Task: estimate the DD-r²SCANH with spin-orbit coupling result for BaTaNbO6 (Pc).
Answer: calculated band gap 4.97 eV

Q: What does HSE give for tetragonal barium peroxide?
A: The calculated band gap is 3.72 eV.

Q: What does r²SCAN give for Ta4FeP (P4/mcc)?
A: The calculated band gap is 0.00 eV.

Task: estimate the DD-RSH-CAM with spin-orbit coupling result for lead chloride iodide (Pnma).
Answer: calculated band gap 3.19 eV